Computed values

1. BaV2O6 [P-31m, #162], n-type carriers: r2SCAN + spin-orbit coupling Seebeck coefficient at 300 K (doping 1e+18 per cm³) -690 μV/K, Seebeck coefficient at 300 K (doping 1e+19 per cm³) -491 μV/K, Seebeck coefficient at 300 K (doping 1e+20 per cm³) -293 μV/K, Seebeck coefficient at 300 K (doping 1e+21 per cm³) -102 μV/K
2. kilchoanite (Ca3Si2O7), free holes: HSE06 + spin-orbit coupling (remark: The holes are so heavy that they may hop rather than move in bands, which the calculation assumes) Seebeck coefficient at 300 K (doping 1e+18 per cm³) 736 μV/K, Seebeck coefficient at 300 K (doping 1e+19 per cm³) 538 μV/K, Seebeck coefficient at 300 K (doping 1e+20 per cm³) 340 μV/K, Seebeck coefficient at 300 K (doping 1e+21 per cm³) 150 μV/K
3. Ba3WO5Cl2 [Cmcm, #63]: DFT (r2SCAN) electronic permittivity 3.33, refractive index 1.82, birefringence 0.078, reflectance below the gap 0.085, electronic polarisability 24.2 Å³ per formula unit, highest polar longitudinal frequency 943 cm-1
4. BaPd(IO3)4 [P1], holes: r2SCAN + spin-orbit coupling (remark: The holes are so heavy that they may hop rather than move in bands, which the calculation assumes) highest power factor over relaxation time (300 K) 4.0 ×10¹⁰ W/(m K² s), highest power factor over relaxation time (600 K) 3.3 ×10¹⁰ W/(m K² s), highest power factor over relaxation time (900 K) 2.5 ×10¹⁰ W/(m K² s)
5. NdCuOTe [P4/nmm, #129], n-type carriers: r2SCAN + spin-orbit coupling highest power factor over relaxation time (300 K) 18 ×10¹⁰ W/(m K² s), highest power factor over relaxation time (600 K) 47 ×10¹⁰ W/(m K² s), highest power factor over relaxation time (900 K) 74 ×10¹⁰ W/(m K² s)
6. SrZnF4 [Cmc21, #36]: DFT (r2SCAN) powder d 0.07 pm/V, largest d with pump and harmonic polarised alike 0.10 pm/V, Miller ratio 0.032 pm/V
7. HoNi4As2 [P42/mnm, #136]: DFT (r2SCAN) plasma energy (a) 2.4 eV, plasma energy (c) 3.6 eV
8. Ba2CdSe3 [Pnma, #62]: r2SCAN and r2SCAN+rVV10 electronic permittivity 5.61, ionic permittivity 6.80, refractive index 2.37, birefringence 0.039, reflectance below the gap 0.165, electronic polarisability 26.9 Å³ per formula unit
9. double perovskite Ba2ScSbO6, n-type carriers: HSE06 + spin-orbit coupling Seebeck coefficient at 600 K (doping 1e+18 per cm³) -609 μV/K, Seebeck coefficient at 600 K (doping 1e+19 per cm³) -411 μV/K, Seebeck coefficient at 600 K (doping 1e+20 per cm³) -221 μV/K, Seebeck coefficient at 600 K (doping 1e+21 per cm³) -78 μV/K
10. CuGa3P2Se2 [P-4m2, #115]: DFT (r2SCAN) largest Pockels coefficient 2.85 pm/V, largest n3r 82.2 pm/V, largest n3r over the permittivity along the field 7.10 pm/V
11. BaLa2TiN4 [Cmcm, #63], free holes: HSE06 + spin-orbit coupling Seebeck coefficient at 600 K (doping 1e+18 per cm³) 761 μV/K, Seebeck coefficient at 600 K (doping 1e+19 per cm³) 562 μV/K, Seebeck coefficient at 600 K (doping 1e+20 per cm³) 364 μV/K, Seebeck coefficient at 600 K (doping 1e+21 per cm³) 169 μV/K
12. Ag3CuIn4Te8 [P-4, #81], at a temperature of 300 K: r2SCAN+rVV10 median free path (heat carriers) 84 nm, median speed (heat carriers) 1.5 km/s, median lifetime (heat carriers) 61 ps